Compound; Symmetry; Functional; Bulk modulus B_0 [GPa]
trigonal AgCu3Al2; P3m1, no. 156; PET-OMat-S (machine-learned potential); 110
cubic Ti4Pt4Sn3Si; P-43m, no. 215; r²SCAN; 158
tetragonal BaMg4Ge3; P4/mmm, no. 123; PBEsol; 51
Ti2VMo2; R-3m; PBEsol; 184
orthorhombic Mg2Hf5Zr3Zn2; Imm2, no. 44; PET-OMat-S (machine-learned potential); 73
triclinic MnPtSe4; P-1, no. 2; rVV10; 45
cubic ordered Hf0.25Zr0.75Zn; Im-3m, no. 229; HSE06; 113
hexagonal Ta2ZrN3; P63/mmc, no. 194; PET-MAD-S 1.6 (machine-learned potential); 248
monoclinic CaNb2O6 (calcium metaniobate); C2/m, no. 12; PBEsol; 101
Rb2Li2SiO4; C2/m; PBEsol; 75
monoclinic LaPbSOCl; Pm, no. 6; SevenNet-0+D3(BJ) (machine-learned potential); 40
ScZrRh2; Fm-3m; r²SCAN; 163
tetragonal La4SnSeS2; I-4m2, no. 119; HSE06; 69
trigonal ordered HgS0.625Te0.375; P3m1, no. 156; PBEsol; 50
NiGeO3; R-3; rigid-ion Morse (force field); 200
RbCa2O6At; R-3; PBEsol; 61